crystal; symmetry; theory; remark; E_f [eV per atom]
Co₂Pt₅Ir₃Si₅; R3m, #160; r2SCAN; -; -0.06
Pd3Cd; P63/mmc; PBEsol; -; -0.23
MoWRh₂Co₄; Amm2, #38; PBEsol; -; -0.13
CdClI; P2₁/m, #11; LDA; doubtful: it includes the strain energy of another functional's geometry; -1.05
CdSb₂; I4₁22, #98; MS-B86bl; -; 0.00
MgZn₆S₇; R3m, #160; r2SCAN; -; -1.07
MgCdZn₂Se₄; I4̄2m, #121; PBEsol; -; -0.76
CuAg2VS3Se; Cm; PET-OMAD-S (machine-learned potential); -; -0.45
NpIn₃; Pm3̄m, #221; r2SCAN; -; -0.29
Ca₂TeF₂; P3̄m1, #164; LDA; -; -3.09
CuCNTe; P63mc; PBEsol; -; 0.38
Zr₃TaSn₂; P3̄m1, #164; r2SCAN; -; -0.38
Mo₃Pt₅; P4/mmm, #123; HSE06; -; -0.36
Y5NiTe4; I4/m; r2SCAN; -; -1.33
C₇H₆Bi₂; P2₁, #4; MS0; doubtful: it includes the strain energy of another functional's geometry; 0.20
RbGaBiH; P3m1; SG4; -; -0.20
ScNb₂O₆; P2₁/c, #14; MACE-MPA-0 (machine-learned potential); -; -2.97
Na₃PSe₄; Pmn2₁, #31; LDA; doubtful: it includes the strain energy of another functional's geometry; -0.64
Ti₄NiCu₃; Pmm2, #25; r2SCAN; -; -0.19
Cr₂Zn₂CoNi; Amm2, #38; r2SCAN; doubtful: a missing or small moment may come from starting with too little spin, or none; 0.16
YSiNO₂; Imma, #74; SevenNet-l3i5 (machine-learned potential); -; -2.27
ordered Ga₀.₇₅Al₀.₂₅N; Cm, #8; PBEsol+D3; doubtful: it includes the strain energy of another functional's geometry; -0.81
ordered CdSe₀.₅Te₀.₅; P4/nmm, #129; rev-vdW-DF2; -; -0.36
NaZnSeH; R-3m; PET-OMAD-S (machine-learned potential); -; -0.57